Calculated properties

compound; symmetry; system; functional; remark; result
VMo₂CrO₆; No. 146; at 6 GPa; r²SCAN; -; lowest optical phonon at the zone centre (negative if imaginary) 177.5 cm⁻¹
MoTaNbC₃; No. 164; -; LDA; -; density of states within about 0.4 eV of the Fermi level 0.407 states/eV per atom
Y6PdPtAg4; I4/mmm; -; MACE-MPA-0 (machine-learned potential); -; volume 23.4 Å³/atom
ordered Ga₀.₅Al₀.₅N; No. 166; at 4 GPa; HSE06; -; volume 8.7 Å³/atom
MnFe2Pd3; P4/mmm; -; MS1; not the ground state; theoretical band gap 0.00 eV
ZrMo2N; P4/nmm; on the lattice of ZrNb2N; PET-OMAD-S (machine-learned potential); -; lowest optical phonon at the zone centre (negative if imaginary) 89.68 cm⁻¹
ScPdCu; I4mm; -; optPBE-vdW; -; "density of states within about 0.2 eV of the Fermi level 0.609 states/eV per atom; mean Fermi velocity 3.974 10⁵ m/s"
Pb₄Si₃C; No. 156; -; LDA; -; theoretical band gap 0.00 eV
InGaAlPAs2; Cm; -; LDA; -; volume 23.0 Å³/atom
InGa₂NAs₂; No. 44; -; PBEsol; -; volume 19.9 Å³/atom
SnSiC; No. 44; -; PBEsol; -; volume 16.9 Å³/atom
Hf2SiAs3; P-4m2; -; PBEsol; doubtful; resistivity times mean free path, ρλ (along c) 51.35 10⁻¹⁶ Ω m²